Within r2SCAN, ZnPtPdLa (No. 160) is found to have a DOS at the Fermi level of 0.36 per eV per atom.